Simulation summary

The reaction Hf(C2H5)* + 3 F* → Hf vacancy + HfF3(C2H5)(g) at a top Hf atom (originally bonded to 5 F and 1 O) on am-HfO2 with 6.7 F per nm² of surface (1.19 nm² cell) was studied in r2SCAN+rVV10 (remark: not checked against measurements; one patch of a glass that a learned potential made; the surface is metastable, as it has a lower form), where its desorption energy of the etch product equals 4.30 eV. The reaction Ga(acac)3* + 3 H* (on O) → Ga vacancy holding 3 H + Ga(acac)3(g) at a top Ga atom (originally bonded to 3 O) on bare (010) face of beta-phase Ga2O3 (1.37 nm² cell) was studied in ωB97M-V//r2SCAN+rVV10 (remark: not checked against measurements; crowded by its periodic images; the surface is metastable, as it has a lower form), where its desorption energy of the etch product equals 4.64 eV. The reaction Zn(OCH3)2* → Zn vacancy + Zn(OCH3)2(g) at a top Zn atom (originally bonded to 5 F) on ZnF2 (110) surface (1.65 nm² cell) was studied in rev-vdW-DF2//r2SCAN+rVV10 (remark: not checked against measurements), where its desorption energy of the etch product equals 3.79 eV. Within RPBE//r2SCAN+rVV10, the reaction Al(NMe2)2* + F* → Al vacancy + AlF(NMe2)2(g) at a top Al atom (originally bonded to 5 F) on five-coordinate site of α-AlF3(01-12) (1.92 nm² cell) (remark: not checked against measurements; a state may be metastable) is found to have a desorption energy of the etch product of 1.84 eV. Within RPBE//r2SCAN+rVV10, the reaction Zn(CH3CN)2* + 2 F* → Zn vacancy + ZnF2(CH3CN)2(g) at a top Zn atom (originally bonded to 4 F and 1 O) on fluorinated wurtzite ZnO(10-10), with 11.9 F per nm² (1.34 nm² cell) (remark: not checked against measurements; the surface is metastable, as it has a lower form) is found to have a desorption energy of the etch product of 0.76 eV. The reaction Al(C2H5)* + 2 F* → Al vacancy + AlF2(C2H5)(g) at a top Al atom (originally bonded to 2 O and 2 F) on am-Al2O3 with 7.2 F per nm² of surface (1.11 nm² cell) was studied in rev-vdW-DF2//r2SCAN+rVV10 (remark: not checked against measurements; one patch of a glass that a learned potential made; the surface is metastable, as it has a lower form), where its desorption energy of the etch product equals 2.68 eV. The reaction Mn(acac)2* + 2 H* (on O) → Mn vacancy holding 2 H + Mn(acac)2(g) at a top Mn atom (originally bonded to 5 O) on pristine MnO(100) surface (1.35 nm² cell) was studied in HSE06-D3(BJ)//r2SCAN+rVV10 (remark: not checked against measurements; a state may be metastable; a structure isn't fully relaxed), where its desorption energy of the etch product equals 3.20 eV. Within rev-vdW-DF2//r2SCAN+rVV10, the reaction ZrBr* + 3 F* → Zr vacancy + ZrF3Br(g) at a top Zr atom (originally bonded to 6 F) on (100)-oriented β-ZrF4 surface (1.54 nm² cell) (remark: not checked against measurements) is found to have a desorption energy of the etch product of 2.52 eV. Within ωB97M-V//r2SCAN+rVV10, the reaction Al(acac)* + 2 F* → Al vacancy + AlF2(acac)(g) at a top Al atom (originally bonded to 4 F and 2 O) on AlOF (amorphous) (in a rebuilt form of the surface, 1.39 nm² cell) (remark: not checked against measurements; one site of one small amorphous model) is found to have a desorption energy of the etch product of 5.28 eV. Within rev-vdW-DF2//r2SCAN+rVV10, the reaction Sc(NH3)2* + 3 F* → Sc vacancy + ScF3(NH3)2(g) at a top Sc atom (originally bonded to 5 F) on ScF3(100) at its fivefold site (1.62 nm² cell) (remark: not checked against measurements; a state may be metastable; the vacancy's form may be peculiar to r2SCAN+rVV10) is found to have a desorption energy of the etch product of 4.75 eV. Within rev-vdW-DF2//r2SCAN+rVV10, the reaction Hf(py)2* + 4 F* → HfF4(py)2(g) (py = pyridine) at the added Hf atom (originally bonded to 6 F) on HfF4(100) slab with one more HfF4 unit (1.52 nm² cell) (remark: not checked against measurements) is found to have a desorption energy of the etch product of 2.35 eV. The reaction In(CH3)* + 2 F* → In vacancy + InF2(CH3)(g) at a top In atom (originally bonded to 3 O and 3 F) on fluorinated bixbyite In2O3(111), with 3.4 F per nm² (1.78 nm² cell) was studied in HSE06-D3(BJ)//r2SCAN+rVV10 (remark: not checked against measurements; a state may be metastable), where its desorption energy of the etch product equals 4.61 eV. The reaction Mg(CH3)* + F* → Mg vacancy + MgF(CH3)(g) at a top Mg atom (originally bonded to 5 F) on MgF2 (110) surface (1.58 nm² cell) was studied in rev-vdW-DF2//r2SCAN+rVV10 (remark: not checked against measurements; a state may be metastable), where its desorption energy of the etch product equals 3.91 eV. Within r2SCAN+rVV10, the reaction Sn(hfac)3* + F* → Sn vacancy + SnF(hfac)3(g) at a top Sn atom (originally bonded to 5 O and 1 F) on fluorinated rutile SnO2(110), with 9.3 F per nm² (1.29 nm² cell) (remark: not checked against measurements; a state may be metastable; crowded by its periodic images; sensitive to the slab's thickness) is found to have a desorption energy of the etch product of 3.37 eV. Within ωB97M-V//r2SCAN+rVV10, the reaction Hf(NH3)* + 4 F* → Hf vacancy + HfF4(NH3)(g) at a top Hf atom (originally bonded to 6 F) on amorphous HfF4 (1.39 nm² cell) (remark: not checked against measurements; one site of one small amorphous model) is found to have a desorption energy of the etch product of 3.66 eV. Within HSE06-D3(BJ)//r2SCAN+rVV10, the reaction Ga(hfac)* + 2 F* → GaF2(hfac)(g) at the added Ga atom (originally bonded to 6 F) on GaF3(01-12) with one added GaF3 unit (2.01 nm² cell) (remark: not checked against measurements) is found to have a desorption energy of the etch product of 2.16 eV. The reaction Mg(THF)2* + 2 Cl* → Mg vacancy + MgCl2(THF)2(g) at a top Mg atom (originally bonded to 5 Cl) on MgCl2 (10-14) surface (1.56 nm² cell) was studied in r2SCAN+rVV10 (remark: not checked against measurements; a state may be metastable), where its desorption energy of the etch product equals 2.48 eV. The reaction Zr(acac)2* + 2 F* → Zr vacancy + ZrF2(acac)2(g) at a top Zr atom (originally bonded to already come out onto the surface, 6.4 Å from its site, and has 6 F) on F-covered monoclinic ZrO2(-111), 18.0 F atoms/nm² (in a rebuilt form of the surface, 1.33 nm² cell) was studied in r2SCAN+rVV10 (remark: not checked against measurements; crowded by its periodic images; includes a rearrangement of the surface; the surface has many rebuilt forms, and lower ones may exist; the surface is metastable, as it has a lower form), where its desorption energy of the etch product equals 3.69 eV. Within rev-vdW-DF2//r2SCAN+rVV10, the reaction La(hfac)3* → La vacancy + La(hfac)3(g) at a top La atom (originally bonded to 9 F) on LaF3(0001) (1.33 nm² cell) (remark: not checked against measurements; a state may be metastable; crowded by its periodic images) is found to have a desorption energy of the etch product of 3.82 eV. Within r2SCAN+rVV10, the reaction Co(THF)2* + 2 Cl* → Co vacancy + CoCl2(THF)2(g) at a top Co atom (originally bonded to 5 Cl) on CoCl2 (10-14) surface (1.49 nm² cell) (remark: not checked against measurements) is found to have a desorption energy of the etch product of 2.16 eV. Within RPBE//r2SCAN+rVV10, the reaction Ni(CH3)* + F* → Ni vacancy + NiF(CH3)(g) at a top Ni atom (originally bonded to 5 F) on NiF2(110) (1.20 nm² cell) (remark: not checked against measurements) is found to have a desorption energy of the etch product of 1.96 eV. Within rev-vdW-DF2//r2SCAN+rVV10, the reaction Ni(CH3CN)* + 2 Cl* → Ni vacancy + NiCl2(CH3CN)(g) at a top Ni atom (originally bonded to 5 Cl) on NiCl2 (10-14) surface (1.44 nm² cell) (remark: not checked against measurements) is found to have a desorption energy of the etch product of 2.75 eV.